Simulation summary

| crystal | space group | system | method | remark | result | experiment |
|---|---|---|---|---|---|---|
| gas-phase electron-impact dissociative ionization MoO2H2 + e⁻ → H⁺ + MoO2H + 2e⁻ | - | - | B2GP-PLYP-D3(BJ)//ωB97X-D3(BJ) | not checked against measurements | thermochemical threshold energy at 0 K 16.58 eV | - |
| TiO2:Zr (rutile, 1 Zr_Ti in 8 f.u.) | - | (101) thin film with in-plane lattice fixed to that of IrO2, P-1 structure, axes as in undistorted rutile | DFT-LDA | not checked against measurements; for one orientation of the dopants; its symmetry isn't settled | lattice constant a 4.619 Å; lattice constant b 4.440 Å; lattice constant c 2.973 Å; volume per formula unit 30.47 Å³; largest deviation of a cell angle from 90° 1.3 degrees | - |
| clean (0001) surface of cobalt | - | inhibitor layer of butanethiol (bound by BuSH → C4H9S* + ½ H2), in-plane cell area 1.47 nm², areal density of 0.7 molecules/nm² | r²SCAN+rVV10 | - | mean length of the S-Co bonds to the surface 2.20 Å; mean Bader charge of a molecule's largest adsorbed fragment -0.40 e; change in the cell's dipole moment from the uninhibited surface (positive if its positive end points outward) 0.59 e Å | - |
| (0001) surface of LaF3 | - | ligand transfer F* + Al(CH3)3 → CH3* + AlF(CH3)2, which hands CH3 to a top La atom (originally bonded to 9 F), cell area 1.33 nm² | RPBE//r²SCAN+rVV10 | r2SCAN+rVV10 missed its lab check on barriers; a higher saddle may lie on the way; a lower path may exist; the ligand ends on another atom | overall barrier (largest rise from any state to a later one, desorption included) 1.50 eV | - |
| polar orthorhombic (Pca21) HfO2 with Sc on 6.25% of the cation sites, compensating vacancies on 1.56% of the O sites and uncompensated vacancies on 3.12% of the O sites | - | stress-free, one quasi-random Hf30Sc2O61 cell, uniform polarization reversal through the tetragonal structure | r²SCAN+rVV10 | - | volume per cation site (at the transition state) 32.93 Å³; calculated band gap (at the transition state) 1.7 eV | - |
| IGZO (InGaZnO4) | P2/m | Zn-on-In antisite, Ga and Zn ordered in rows, charge +1, spin 1, on the In site with 6 O at a mean 2.19 Å, about Cs symmetry, nucleus: O with 2 Zn at 2.04 to 2.05 Å and 2 In at 2.16 to 2.22 Å, 2.61 Å from the atom with the most spin, mean of 2 alike | r²SCAN on HSE06 geometries | - | quadrupole coupling eQVzz/h of ¹⁷O -3.45 MHz; net spin on the atom (in its Voronoi cell) 0.230 electrons | - |
| Ga substituting for one Si atom at a depth of 1.4 Å in Si-terminated NiSi2(111) | - | - | rev-vdW-DF2 | this method missed its lab check on pure metals | substitution energy (Ga taken from gaseous GaH3 minus 3/2 H2, Si returned to solid Si) -1.47 eV; segregation energy (from the like site 4.6 Å deep, negative if this site is favored) 0.25 eV | - |
| gas-phase electron-impact dissociative ionization CClBr2I + e⁻ → Br⁺ + CClBrI + 2e⁻ | - | - | r²SCAN-D4//ωB97X-D3(BJ) | - | thermochemical threshold energy at 0 K 13.87 eV | - |
| amorphous SiO2 surface with an OH density of 4.1 nm⁻² | - | reaction O-[C4H12NSi]* + AlMe3 → O-AlMe2* + [C4H12NSi]Me (AlMe3 = trimethylaluminium) at a full inhibitor layer of bis(dimethylamino)dimethylsilane (bound by SiMe2(NMe2)2 + H* → SiC4H12N* + C2H7N; 2.1 per nm²), supercell area of 1.45 nm² | rev-vdW-DF2//r²SCAN+rVV10 | not checked against measurements; one patch of a glass that a learned potential made; other bonds change too; the slab has a lower form | reaction energy (from the separated reactants to the separated products) -1.00 eV | - |
| perovskite SrTiO3 with 2 Al for Ti and 1 O vacancy in 8 formula units | - | lowest arrangement found, stress-free, space group Amm2, pseudocubic axes a ≤ b ≤ c, single domain at 0 K and fixed strain | r²SCAN+rVV10 with PBEsol's Born charges and ε∞ | this method missed its lab check; functionals disagree over twofold along one direction; its symmetry isn't settled; omits the quantum motion that keeps real SrTiO3 non-polar | mean static permittivity 197; lower bound on the static permittivity along a 83; lower bound on the static permittivity along b 83; static permittivity along c 385 | - |
| a-In–Ga–Zn–O with cation ratio In:Ga:Zn = 2:1:2 | - | O atom (bonded to 1 In and 3 Zn; 3.21 Å from the defect) at an O vacancy holding two H (charge 0; as two H on metals; the missing O was bonded to 1 In, 1 Ga and 2 Zn; nearest metals Zn at 2.0 Å, Zn at 2.0 Å, Ga at 2.5 Å, In at 2.8 Å and Zn at 3.1 Å) | HSE06 on r²SCAN geometries | such values missed their lab check; a learned potential made the glass; includes a lasting rearrangement of the glass | quadrupole coupling C_Q of ¹⁷O -2.51 MHz | - |
| reaction AlCpCl2* → AlCl2* + (Cp)* on Al/Co-terminated CoAl(110) | - | - | optB88-vdW//rev-vdW-DF2 | this method puts whole depositions too far uphill | reaction energy (each species adsorbed separately) 0.36 eV | - |
| elementary step Al(C2H5)3F* → Al(C2H5)3* + F* on the Al-terminated (110) surface of γ-TiAl | - | - | harmonic transition-state theory on rev-vdW-DF2 | this method missed its lab check on barriers; the surface itself rearranges; DFT didn't follow the whole path | log10 of the forward rate constant in s⁻¹ (200 °C) 2.2; log10 of the forward rate constant in s⁻¹ (300 °C) 3.9; log10 of the forward rate constant in s⁻¹ (400 °C) 5.0; log10 of the backward rate constant in s⁻¹ (300 °C, per site at unit coverages) 7.5 | - |
| a-In–Ga–Zn–O with cation ratio In:Ga:Zn = 1:1:2 | - | Zn atom (neighbours O at 1.84, 1.91 and 2.01 Å; nearest metal Zn at 2.90 Å; 1.96 Å from the defect) at an O vacancy (charge +1; the missing O was bonded to 2 In and 2 Zn; nearest metals Zn at 2.0 Å, In at 2.1 Å, In at 2.3 Å, Zn at 2.4 Å and In at 3.2 Å) | HSE06 on r²SCAN geometries | not checked against measurements; a learned potential made the glass; the isotropic part lacks core polarization; this form is never the stable one in HSE06 | isotropic ⁶⁷Zn hyperfine coupling 27.3 MHz; principal ⁶⁷Zn hyperfine value (smallest in size) 20.3 MHz; principal ⁶⁷Zn hyperfine value (middle in size) 24.6 MHz; principal ⁶⁷Zn hyperfine value (largest in size) 37.1 MHz | - |
| reaction MoOCl4* + SiI3* → MoOCl3* + SiClI3* on the Si-terminated Mo3Si(110) surface | - | - | harmonic transition-state theory on r²SCAN+rVV10//rev-vdW-DF2 | the same calculation in rev-vdW-DF2 missed its lab check on barriers | log10 of the forward rate constant in s⁻¹ (200 °C, per site at unit coverages) -0.5; log10 of the forward rate constant in s⁻¹ (300 °C, per site at unit coverages) 1.9; log10 of the forward rate constant in s⁻¹ (400 °C, per site at unit coverages) 3.5; log10 of the backward rate constant in s⁻¹ (300 °C, per site at unit coverages) -0.1 | - |
| amorphous In-Ga-Zn oxide (In:Ga:Zn = 4:2:3) | - | In atom (bonded to 6 O; 3.86 Å from the defect) at an O vacancy holding two H (charge +2; as one H on metal and a hydroxyl; the missing O was bonded to 2 In and 2 Ga; nearest metals Ga at 1.8 Å, Ga at 2.2 Å, In at 2.4 Å, In at 2.5 Å and Zn at 3.5 Å) | r2SCAN meta-GGA | not checked against measurements; a learned potential made the glass; without the cell's charged background, about 0.2 eV higher per unit of positive charge; with the core hole its sign may differ | initial-state In 1s binding-energy shift (relative to its element's mean in the defect-free film) 0.41 eV; initial-state In 1s binding-energy shift (relative to the same atom without the defect) 0.39 eV | - |
| (110) face of germanium with one hydrogen atom bonded to each outermost atom | - | recoil ejection of GeH from the surface, outward momentum normal to the surface imparted to the entire GeH moiety, attached via 3 Ge–Ge bonds with its Ge lying 1.26 Å beneath the topmost atom, 1.36 nm² simulation cell, 0 K | r²SCAN+rVV10 on r²SCAN geometries | the same calculation in r2SCAN missed its lab check on differences between elements' cohesive energies | frozen-atom removal energy (to take neutral GeH far away with every atom frozen) 6.26 eV | - |
| SrHg2In2 | I4/mmm | r2SCAN-optimized geometry | PBEsol + Boltzmann transport with a constant relaxation time | the same calculation in r2SCAN missed its lab check on Hall coefficients for a constant mean free path; a component's sign depends on the scattering that is assumed | ordinary weak-field Hall coefficient at 295 K (negative if electron-like) (field along a) 2.77 ×10⁻¹⁰ m³/C; ordinary weak-field Hall coefficient at 295 K (negative if electron-like) (field along c) -0.166 ×10⁻¹⁰ m³/C; ordinary weak-field Hall coefficient at 295 K (negative if electron-like) (averaged over directions) 1.79 ×10⁻¹⁰ m³/C | - |
| gas-phase dissociation Ru(EtCp)(CO)2⁻ → Ru(CO)2⁻ + EtCp | - | - | ωB97M-V//ωB97X-D3(BJ) | not checked against measurements | dissociation energy at 0 K 4.69 eV | - |
| the gas-phase dissociative electron attachment e⁻ + AlH(NHMe) → AlH⁻ + NHMe | - | - | CCSD(T)//ωB97X-D3(BJ) | not checked against measurements | thermochemical threshold energy at 0 K 2.55 eV | - |
| intermediate in the aqueous cleavage of the Si-N bond of Si(NHSiH3)2(NH2)-NH2 (a cluster model of silicon nitride) by water | - | 3 further explicit waters, in pure water, associative path; at this point: adduct | B3LYP-D4/C-PCM | - | Si-N distance (bond to the leaving group) 2.113 Å; Si-O distance (new bond) 1.728 Å; angle between the new bond and the bond to the leaving group 179 degrees | - |
| V_O near the a-Al2O3/a-In3GaZn2O8 interface | - | at a depth of 6.8 Å in amorphous In3GaZn2O8 from interface 1, with 1 Ga, 1 In and 2 Zn nearest neighbors | TASK | one site in one model; the glass itself may hold the carrier; includes a wider rearrangement of the stack; not converged with the cell's size; an unsure charge correction; a lower structure may be missing; the same calculation in HSE06 missed its lab check | transition level above valence band of amorphous In3GaZn2O8 (+2/0) 1.41 eV | - |
| ruthenium metal (Ru) | P6_3/mmc | (40-43)-oriented surface, unreconstructed stepped surface, (10-11) terraces with closely spaced top two planes, PBEsol minimum-energy edge termination with 8-fold coordinated Ru as its least coordinated atom | LDA on rescaled PBEsol geometries | not checked against measurements | work function 5.2 eV | Ru (hcp, P63/mmc): work function 4.8 eV (polycrystal) |
| subsurface hydrogen occupying an interstitial position in Al(111) | - | H in its lowest-energy position at depths up to 2.15 Å, 2.0 atoms nm⁻² | r²SCAN+rVV10 on rescaled rev-vdW-DF2 geometries | the same calculation in rev-vdW-DF2 missed its lab check on pure metals | absorption energy (H taken from gaseous ½ H2, negative if exothermic) 0.74 eV; energy relative to H on the surface 0.52 eV | - |